{"compound": "(11-20) La1 O3 Y1 surface", "space_group": "No. 156", "system": "7.6 Å film", "method": "HSE06@PBE", "EA [eV]": 1.07}
{"compound": "LiGaS2", "space_group": "P-3m1", "system": "(10-10) surface, 12.2 Å film", "method": "PBE+D3(BJ)", "EA [eV]": 4.71}
{"compound": "Sr2TiSnO6", "space_group": "I4/m", "system": "(100) surface, 8.4 Å film", "method": "PBEsol", "EA [eV]": 3.74}
{"compound": "(10-11) Ge1 S2 surface", "space_group": "No. 154", "system": "8.0 Å film", "method": "LDA", "EA [eV]": 5.74}